Simulation summary

tetragonal GeSi₁₃Ta₃W₄ (I4mm)
functional: r2SCAN+rVV10
volumetric mass density: 9.77 g/cm³
energy relative to the most stable decomposition products: 46 meV/atom
atomisation energy per atom: 6.31 eV per atom
DOS(E_F): 0.18 per eV per atom

ZnGa5Ge2N8 (P-42m)
functional: r2SCAN
volumetric mass density: 6.03 g/cm³
energy relative to the most stable decomposition products: 114 meV/atom
atomisation energy per atom: 4.26 eV per atom
DOS(E_F): 0.12 per eV per atom

PtSiS (Pmn21)
functional: r2SCAN+rVV10
volumetric mass density: 8.48 g/cm³
atomisation energy per atom: 5.46 eV per atom

orthorhombic B₃BeMn (Pmn2₁)
functional: r2SCAN
volumetric mass density: 4.26 g/cm³
energy relative to the most stable decomposition products: 100 meV/atom
atomisation energy per atom: 5.27 eV per atom
DOS(E_F): 0.01 per eV per atom

orthorhombic AlO₄W (Cmmm)
functional: r2SCAN+U
volumetric mass density: 7.56 g/cm³
energy relative to the most stable decomposition products: 7 meV/atom
experiment: AlO4W (C2/m): density = 7.69 g/cm³ (single crystal)

cubic GePdTe (P2₁3)
functional: r2SCAN+rVV10
volumetric mass density: 8.15 g/cm³
energy relative to the most stable decomposition products: 40 meV/atom
atomisation energy per atom: 3.98 eV per atom
DOS(E_F): 0.22 per eV per atom

triclinic Bi₃MnNi₂O₁₅P₃ (P-1)
functional: r2SCAN+U
volumetric mass density: 6.22 g/cm³
energy relative to the most stable decomposition products: 3 meV/atom

tetragonal Ga₃IrPt (P-4c2)
functional: r2SCAN
volumetric mass density: 12.49 g/cm³
energy relative to the most stable decomposition products: 40 meV/atom
atomisation energy per atom: 4.82 eV per atom
DOS(E_F): 0.12 per eV per atom

orthorhombic Bi₄Ni₄O₁₁ (Pnma)
functional: r2SCAN+U
volumetric mass density: 8.31 g/cm³

cubic AgIn (Pm-3m)
functional: r2SCAN+rVV10
volumetric mass density: 9.14 g/cm³
energy relative to the most stable decomposition products: 103 meV/atom
atomisation energy per atom: 2.86 eV per atom
DOS(E_F): 0.35 per eV per atom

TeO2 (P212121)
functional: r2SCAN+D4
volumetric mass density: 5.75 g/cm³
energy relative to the most stable decomposition products: -60 meV/atom
experiment: TeO2 (α (paratellurite), P41212): density = 6 g/cm³ (single crystal)

cubic CN₃Ta₄ (Pm-3m)
functional: r2SCAN
volumetric mass density: 15.04 g/cm³
energy relative to the most stable decomposition products: 284 meV/atom
atomisation energy per atom: 7.63 eV per atom
DOS(E_F): 0.39 per eV per atom

tetragonal BiHfO₈Ti₂ (P-42m)
functional: r2SCAN
volumetric mass density: 6.29 g/cm³
energy relative to the most stable decomposition products: 132 meV/atom
atomisation energy per atom: 6.16 eV per atom

ThMgAsN (R-3m)
functional: r2SCAN
volumetric mass density: 7.06 g/cm³
energy relative to the most stable decomposition products: -64 meV/atom
atomisation energy per atom: 5.31 eV per atom

LiLa2AuO6 (P21/c)
functional: r2SCAN
volumetric mass density: 7.65 g/cm³
energy relative to the most stable decomposition products: 9 meV/atom
atomisation energy per atom: 5.29 eV per atom

tetragonal F₆K₅MnNbO₅Zr (P-42₁m)
functional: r2SCAN+U+rVV10
volumetric mass density: 3.63 g/cm³
energy relative to the most stable decomposition products: 11 meV/atom